Calculated properties

HSE06 hybrid DFT run on MnNi5Al (P4/mmm) (remark: not the ground state; doubtful: it relaxed to a cell whose proportions differ from the given one's by over 8%) finished: volume = 12.5 Å³ per atom
SG4 run on LaAg2Ga2 (I4/mmm) finished: volume = 20.4 Å³ per atom
DFT-LDA run on C31H27NO (P1), (100) biaxial strain, ε = -1.2% finished: theoretical smallest direct gap = 1.960 eV
HISS run on Ca4MgSr (P4/mmm) finished: theoretical band gap = 0.00 eV
DFT (PBEsol) run on AsCsNa2Se4 (I-42m) finished: bulk modulus = 19 GPa
v2-sregTM run on Ca8Ni3Pt (Pm), under uniaxial strain of -1.6% in the [001] direction finished: density of states within about 0.4 eV of the Fermi level = 0.760 states/eV per atom
HSE06 hybrid DFT run on ordered In0.6Al0.4P0.6As0.4 (R3m), (0001) biaxial strain, ε = -2.4% finished: theoretical smallest direct gap = 1.484 eV
PET-OMat-S (machine-learned potential) run on Hf3ScGe4Sb4 (P-1) finished: bulk modulus = 86 GPa